{"formula": "a-HfO2 with a surface OH coverage of 6.7 per nm²", "case": "reaction O-H* + GaCl3 → O-GaCl2* + HCl at a full inhibitor layer of (dimethylamino)trimethylsilane (bound by SiMe3(NMe2) + H* → SiC3H9* + C2H7N; 2.5 per nm²), cell footprint 1.19 nm², gas pressure set to 10 Pa", "xc": "transition-state theory on r²SCAN+rVV10", "remark": "not checked against measurements; from a constrained structure, not a true saddle; one patch of a glass that a learned potential made; the top may be a constrained point on the way into the layer; with estimated vibrations", "activation energy for reaction out of the adsorbed state from the Arrhenius equation at 250 °C [eV]": 1.60, "log10 of the first-order pre-exponential factor for reaction of the adsorbed species in s⁻¹ at 250 °C": 13.1, "log10 of the first-order rate constant for reaction of the adsorbed species, in s⁻¹, at 250 °C": -2.3, "lg of the reactive collision probability at the surface at 250 °C": -2.4}
{"formula": "bare TiSi2 (C54) (001)", "case": "reaction C4H9S* + H2O → BuSH + OH* at a full inhibitor layer of butanethiol (bound by BuSH → C4H9S* + H*; 5.1 per nm²), cell footprint 1.57 nm², gas pressure set to 10 Pa", "xc": "transition-state theory on r²SCAN+rVV10", "remark": "this method missed its lab check on layers' densities and losses; a higher saddle may lie on the way; the slab has a lower form", "activation energy for reaction out of the adsorbed state from the Arrhenius equation at 250 °C [eV]": 0.33, "log10 of the first-order pre-exponential factor for reaction of the adsorbed species in s⁻¹ at 250 °C": 11.2, "log10 of the first-order rate constant for reaction of the adsorbed species, in s⁻¹, at 250 °C": 8.0, "log10(k_rev/s⁻¹) at 250 °C": 10.1, "lg of the reactive collision probability at the surface at 250 °C": -5.9}
{"formula": "clean distorted cubic-phase TaN(100)", "case": "reaction [C2H5O]* + HfCl4 → Cl* + [C2H5O]HfCl3 at a full inhibitor layer of ethanol (bound by EtOH → C2H5O* + ½ H2; 7.8 per nm²), less one molecule per cell,, cell footprint 1.54 nm², gas pressure set to 10 Pa", "xc": "transition-state theory on r²SCAN+rVV10", "remark": "not checked against measurements; a higher saddle may lie on the way; an unconfirmed saddle; its electronic state is in doubt; the ideal slab's distortion is peculiar to this cell; with estimated vibrations", "activation energy for reaction out of the adsorbed state from the Arrhenius equation at 250 °C [eV]": 2.51, "log10 of the first-order pre-exponential factor for reaction of the adsorbed species in s⁻¹ at 250 °C": 11.6, "log10 of the first-order rate constant for reaction of the adsorbed species, in s⁻¹, at 250 °C": -12.6}
{"formula": "pristine TiN(100)", "case": "reaction [C4H9S]* + ZnEt2 → Et* + [C4H9S]ZnEt (ZnEt2 = diethylzinc) at a full inhibitor layer of butanethiol (bound by BuSH → C4H9S* + ½ H2; 5.6 per nm²), cell footprint 1.78 nm², gas pressure set to 10 Pa", "xc": "transition-state theory on r²SCAN+rVV10", "remark": "not checked against measurements; from a constrained structure, not a true saddle; its electronic state is in doubt; the products lie above the transition state; the reference layer relaxed to a lower form; the top may be a constrained point on the way into the layer; with estimated vibrations", "activation energy for reaction out of the adsorbed state from the Arrhenius equation at 250 °C [eV]": 1.74, "log10 of the first-order pre-exponential factor for reaction of the adsorbed species in s⁻¹ at 250 °C": 13.3, "log10 of the first-order rate constant for reaction of the adsorbed species, in s⁻¹, at 250 °C": -3.4}
{"formula": "amorphous MoO3 with 4.1 OH per nm² (a model of molybdenum's native oxide), carrying the product of O-H* + MoO2(acac)2 → O-MoO2(acac)* + Hacac", "case": "reaction MoO2(acac)* + H2 → MoHO2* + Hacac, 1.46 nm² cell, gas at 10 Pa", "xc": "transition-state theory on r²SCAN+rVV10", "remark": "not checked against measurements; from a constrained structure, not a true saddle; one patch of a glass that a learned potential made; the precursor's own reaction is doubtful; with estimated vibrations", "activation energy for reaction out of the adsorbed state from the Arrhenius equation at 250 °C [eV]": 1.44, "log10 of the first-order pre-exponential factor for reaction of the adsorbed species in s⁻¹ at 250 °C": 11.3, "log10 of the first-order rate constant for reaction of the adsorbed species, in s⁻¹, at 250 °C": -2.7, "lg of the reactive collision probability at the surface at 250 °C": -18.0}
{"formula": "amorphous Si3N4 with surface densities of 4.3 NH2 and 4.3 NH per nm²", "case": "reaction CCTBA → Co2(CO)5(C6H10)* + CO (CCTBA = dicobalt hexacarbonyl tert-butylacetylene), cell footprint 1.16 nm², gas pressure set to 10 Pa", "xc": "transition-state theory on r²SCAN+rVV10", "remark": "this method missed its lab check on sticking probabilities; a lower, reacted state exists; its edge-sharing tetrahedra may be unusually reactive; one patch of a glass that a learned potential made; the adsorbed and transition states count from slightly different forms of the surface; the reference surface relaxed to a lower form; the slab has a lower form", "activation energy for reaction out of the adsorbed state from the Arrhenius equation at 250 °C [eV]": 1.47, "log10 of the first-order pre-exponential factor for reaction of the adsorbed species in s⁻¹ at 250 °C": 14.6, "log10 of the first-order rate constant for reaction of the adsorbed species, in s⁻¹, at 250 °C": 0.4}
{"formula": "clean W(110)", "case": "reaction Hf(OtBu)4 → C16H35HfO4* + H* (by C-H scission; Hf(OtBu)4 = tetrakis(tert-butoxo)hafnium) at a full inhibitor layer of butanethiol (bound by BuSH → C4H9S* + ½ H2; 6.1 per nm²), less one molecule per cell,, cell footprint 1.48 nm², gas pressure set to 10 Pa", "xc": "transition-state theory on optB88-vdW//r²SCAN+rVV10", "remark": "not checked against measurements; the reference layer relaxed to a lower form; with estimated vibrations", "activation energy for reaction out of the adsorbed state from the Arrhenius equation at 250 °C [eV]": 2.78, "log10 of the first-order rate constant for reaction of the adsorbed species, in s⁻¹, at 250 °C": -17.1, "log10(k_rev/s⁻¹) at 250 °C": 6.0, "lg of the reactive collision probability at the surface at 250 °C": -26.1}
{"formula": "clean Cu(111)", "case": "reaction Hf(MeCp)2Me2 → C14H19Hf* + H* (by C-H scission; Hf(MeCp)2Me2 = dimethylbis(methylcyclopentadienyl)hafnium), cell footprint 1.48 nm², gas pressure set to 10 Pa", "xc": "transition-state theory on r²SCAN+rVV10", "remark": "this method missed its lab check on sticking probabilities", "activation energy for reaction out of the adsorbed state from the Arrhenius equation at 250 °C [eV]": 1.12, "log10 of the first-order pre-exponential factor for reaction of the adsorbed species in s⁻¹ at 250 °C": 12.7, "log10 of the first-order rate constant for reaction of the adsorbed species, in s⁻¹, at 250 °C": 1.9, "log10(k_rev/s⁻¹) at 250 °C": 4.8, "lg of the reactive collision probability at the surface at 250 °C": -4.6}
{"formula": "hydroxylated wurtzite ZnO(0001), with 5.6 bridging OH per nm²", "case": "reaction O-H* + RuCp2 → O-Ru(C5H5)* + CpH (RuCp2 = bis(cyclopentadienyl)ruthenium), 1.08 nm² cell, gas at 10 Pa", "xc": "transition-state theory on r²SCAN+rVV10", "remark": "this method missed its lab check on sticking probabilities; the polar slab has an unscreened field", "activation energy for reaction out of the adsorbed state from the Arrhenius equation at 250 °C [eV]": 1.67, "log10 of the first-order pre-exponential factor for reaction of the adsorbed species in s⁻¹ at 250 °C": 11.5, "log10 of the first-order rate constant for reaction of the adsorbed species, in s⁻¹, at 250 °C": -4.5, "log10(k_rev/s⁻¹) at 250 °C": 9.3, "lg of the reactive collision probability at the surface at 250 °C": -14.0}
{"formula": "AlN(0001), with NH2 on three in four of the top Al atoms and NH3 on the rest, carrying the product of Mo(MeCp)(CO)2(NO) → Mo(MeCp)(CO)(NO)* + CO", "case": "reaction Mo(MeCp)(CO)(NO)* + H2 → Mo(MeCp)(CO)(NO)(H2) (which leaves the surface), 1.00 nm² cell, gas at 10 Pa", "xc": "transition-state theory on optB88-vdW//r²SCAN+rVV10", "remark": "not checked against measurements; the polar slab has an unscreened field", "activation energy for reaction out of the adsorbed state from the Arrhenius equation at 250 °C [eV]": 0.88, "log10 of the first-order rate constant for reaction of the adsorbed species, in s⁻¹, at 250 °C": 2.7, "log10(k_rev/s⁻¹) at 250 °C": 5.8, "Arrhenius activation energy for desorption of the gaseous product at 250 °C [eV]": 0.62, "log10 of the desorption rate constant of the gaseous product in s⁻¹ at 250 °C": 11.2, "lg of the reactive collision probability at the surface at 250 °C": -9.2}
{"formula": "clean Ru(0001)", "case": "reaction Ru(acac)3 → C15H20O6Ru* + H* (by C-H scission; Ru(acac)3 = tris(acetylacetonato)ruthenium) at a full inhibitor layer of acetic acid (bound by AcOH → C2H3O2* + ½ H2; 7.6 per nm²), less one molecule per cell,, cell footprint 1.57 nm², gas pressure set to 10 Pa", "xc": "transition-state theory on optB88-vdW//r²SCAN+rVV10", "remark": "not checked against measurements; with estimated vibrations", "activation energy for reaction out of the adsorbed state from the Arrhenius equation at 250 °C [eV]": 1.29, "log10 of the first-order rate constant for reaction of the adsorbed species, in s⁻¹, at 250 °C": -3.4, "log10(k_rev/s⁻¹) at 250 °C": 9.8, "lg of the reactive collision probability at the surface at 250 °C": -10.8}
{"formula": "Ru(chd)(CO)2*-decorated amorphous Ta2O5 (4.7 OH per nm²), made by Ru(chd)(CO)3 → Ru(chd)(CO)2* + CO", "case": "reaction Ru(chd)(CO)2* + H2 → Ru(chd)(CO)2(H2) (which leaves the surface), cell footprint 1.27 nm², gas pressure set to 10 Pa", "xc": "transition-state theory on optB88-vdW//r²SCAN+rVV10", "remark": "not checked against measurements; one patch of a glass that a learned potential made; the precursor's own reaction is doubtful; the saddle may be that of another motion; the slab has a lower form", "activation energy for reaction out of the adsorbed state from the Arrhenius equation at 250 °C [eV]": 0.54, "log10 of the first-order rate constant for reaction of the adsorbed species, in s⁻¹, at 250 °C": 7.1, "log10(k_rev/s⁻¹) at 250 °C": 9.1, "lg of the reactive collision probability at the surface at 250 °C": -6.2}
{"formula": "a-SiO2 with a surface OH coverage of 4.1 per nm²", "case": "reaction [C6H6O3P]* + Ru(tmm)(CO)3 → [C6H6O3P]Ru(tmm)(CO)2* + CO (Ru(tmm)(CO)3 = tricarbonyl(trimethylenemethane)ruthenium) at a full inhibitor layer of phenylphosphonic acid (bound by PhPO3H2 + OH* → PC6H6O3* + H2O; 3.4 per nm²), less one molecule per cell,, cell footprint 1.45 nm², gas pressure set to 10 Pa", "xc": "transition-state theory on optB88-vdW//r²SCAN+rVV10", "remark": "not checked against measurements; an unconfirmed saddle; one patch of a glass that a learned potential made; the slab has a lower form; with estimated vibrations", "activation energy for reaction out of the adsorbed state from the Arrhenius equation at 250 °C [eV]": 1.62, "log10 of the first-order rate constant for reaction of the adsorbed species, in s⁻¹, at 250 °C": -2.4, "log10(k_rev/s⁻¹) at 250 °C": 9.0, "lg of the reactive collision probability at the surface at 250 °C": -11.0}
{"formula": "disordered RuO2 layer on Ru(0001), with 3.8 OH per nm² (a model of ruthenium's native oxide), carrying the product of O-H* + MoOCl4 → O-MoOCl3* + HCl", "case": "reaction MoOCl3* + H2 → MoHOCl2* + HCl, cell footprint 1.57 nm², gas pressure set to 10 Pa", "xc": "transition-state theory on r²SCAN+rVV10", "remark": "not checked against measurements; one patch of a glass that a learned potential made", "activation energy for reaction out of the adsorbed state from the Arrhenius equation at 250 °C [eV]": 0.96, "log10 of the first-order pre-exponential factor for reaction of the adsorbed species in s⁻¹ at 250 °C": 10.9, "log10 of the first-order rate constant for reaction of the adsorbed species, in s⁻¹, at 250 °C": 1.7, "log10(k_rev/s⁻¹) at 250 °C": 10.0, "Arrhenius activation energy for desorption of the gaseous product at 250 °C [eV]": 0.17, "base-10 logarithm of the Arrhenius A factor for release of the gaseous product from the surface, in s⁻¹, at 250 °C": 13.6}
{"formula": "bare Mo(110)", "case": "reaction C5H13O2Si* + H2 → C5H14O2Si + H* at a full inhibitor layer of trimethoxy(propyl)silane (bound by Si(nPr)(OMe)3 → SiC5H13O2* + CH2O* + ½ H2; 2.0 per nm²), 1.54 nm² cell, gas at 10 Pa", "xc": "transition-state theory on optB88-vdW//r²SCAN+rVV10", "remark": "r2SCAN+rVV10 missed its lab check on layers' densities and losses; a lower path may exist; an unconfirmed saddle; the saddle may be that of another motion; with estimated vibrations", "activation energy for reaction out of the adsorbed state from the Arrhenius equation at 250 °C [eV]": 1.07, "log10 of the first-order rate constant for reaction of the adsorbed species, in s⁻¹, at 250 °C": 0.0, "log10(k_rev/s⁻¹) at 250 °C": 1.8, "lg of the reactive collision probability at the surface at 250 °C": -11.5}
{"formula": "clean CoSi2(111) surface with Si-Co-Si trilayer termination", "case": "reaction Hf(NMe2)4 → C8H23HfN4* + H* (by C-H scission; Hf(NMe2)4 = tetrakis(dimethylamido)hafnium) at a full inhibitor layer of butanethiol (bound by BuSH → C4H9S* + H*; 3.6 per nm²), cell footprint 1.10 nm², gas pressure set to 10 Pa", "xc": "transition-state theory on rev-vdW-DF2//r²SCAN+rVV10", "remark": "not checked against measurements; from a constrained structure, not a true saddle; with estimated vibrations", "activation energy for reaction out of the adsorbed state from the Arrhenius equation at 250 °C [eV]": 2.04, "log10 of the first-order rate constant for reaction of the adsorbed species, in s⁻¹, at 250 °C": -13.2, "lg of the reactive collision probability at the surface at 250 °C": -26.3}
{"formula": "bare Rh(111)", "case": "reaction Ru(EtCp)2 → C14H17Ru* + H* (by C-H scission; Ru(EtCp)2 = bis(ethylcyclopentadienyl)ruthenium) at a full inhibitor layer of butanethiol (bound by BuSH → C4H9S* + ½ H2; 7.0 per nm²), less one molecule per cell,, 0.99 nm² cell, gas at 10 Pa", "xc": "transition-state theory on rev-vdW-DF2//r²SCAN+rVV10", "remark": "not checked against measurements; a higher saddle may lie on the way; its electronic state is in doubt; r2SCAN+rVV10's magnetism here may be an artefact; the reference layer relaxed to a lower form; with estimated vibrations", "activation energy for reaction out of the adsorbed state from the Arrhenius equation at 250 °C [eV]": 3.78, "log10 of the first-order rate constant for reaction of the adsorbed species, in s⁻¹, at 250 °C": -23.4, "log10(k_rev/s⁻¹) at 250 °C": 9.7, "lg of the reactive collision probability at the surface at 250 °C": -36.7}
{"formula": "Si(110) slab with one H adsorbed on each Si atom of the top layer", "case": "reaction Si-H* + MoOCl4 → Si-MoOCl3* + HCl, cell footprint 1.25 nm², gas pressure set to 10 Pa", "xc": "transition-state theory on rev-vdW-DF2//r²SCAN+rVV10", "remark": "this method missed its lab check on sticking probabilities; a lower path may exist; a spin crossing wasn't calculated; an electron probably moves on adsorption; its electronic state is in doubt", "activation energy for reaction out of the adsorbed state from the Arrhenius equation at 250 °C [eV]": 1.49, "log10 of the first-order rate constant for reaction of the adsorbed species, in s⁻¹, at 250 °C": 0.4}
{"formula": "hydroxylated h-La2O3(0001) with 10.0 OH nm⁻²", "case": "reaction MoF6 → MoF5* + F*, cell footprint 1.20 nm², gas pressure set to 10 Pa", "xc": "transition-state theory on optB88-vdW//r²SCAN+rVV10", "remark": "r2SCAN+rVV10 missed its lab check on sticking probabilities; includes a surface proton's move; other bonds change too; the slab has a lower form; the surface has many forms, and lower ones may exist", "activation energy for reaction out of the adsorbed state from the Arrhenius equation at 250 °C [eV]": 0.77, "log10 of the first-order rate constant for reaction of the adsorbed species, in s⁻¹, at 250 °C": 7.1, "log10 of the site-normalized forward reaction rate in s⁻¹ at 250 °C, treating the reaction as irreversible": 4.2}
{"formula": "clean Co(0001)", "case": "reaction HfCp2Cl2 → C10H9Cl2Hf* + H* (by C-H scission; HfCp2Cl2 = dichlorobis(cyclopentadienyl)hafnium), cell footprint 0.84 nm², gas pressure set to 10 Pa", "xc": "transition-state theory on optB88-vdW//r²SCAN+rVV10", "remark": "r2SCAN+rVV10 missed its lab check on sticking probabilities; crowded by its periodic images; the adsorbed molecule has a nearly broken bond; with estimated vibrations", "activation energy for reaction out of the adsorbed state from the Arrhenius equation at 250 °C [eV]": 0.81, "log10 of the first-order rate constant for reaction of the adsorbed species, in s⁻¹, at 250 °C": 4.2}
{"formula": "amorphous WO3 with 4.1 OH per nm² (a model of tungsten's native oxide), carrying the product of O-H* + Ru(EtCp)(NC4H4) → O-Ru(EtCp)* + pyrrole", "case": "reaction Ru(EtCp)* + H2 → RuH(EtCp)* + H* (with that H on an atom that held the fragment), cell footprint 1.46 nm², gas pressure set to 10 Pa", "xc": "transition-state theory on r²SCAN+rVV10", "remark": "not checked against measurements; includes a rearrangement of the surface; one patch of a glass that a learned potential made; the reference surface relaxed to a lower form", "activation energy for reaction out of the adsorbed state from the Arrhenius equation at 250 °C [eV]": 1.31, "log10 of the first-order pre-exponential factor for reaction of the adsorbed species in s⁻¹ at 250 °C": 13.1, "log10 of the first-order rate constant for reaction of the adsorbed species, in s⁻¹, at 250 °C": 0.4, "log10 of the site-normalized forward reaction rate in s⁻¹ at 250 °C, treating the reaction as irreversible": -6.2}